Computed values

| compound | space group | case | theory | remark | total spin moment m$_{s}$ of the cell [μ_B] | largest atomic spin magnetic moment [μ_B] |
|---|---|---|---|---|---|---|
| InGa3S4 | P3m1 | neutral Ga vacancy (site 2 of 3), 32-atom cell | PBE+D4 | doubtful: the moment doesn't fit the electron count, so bands are partly filled on this k-mesh | 0.558 | 0.096 |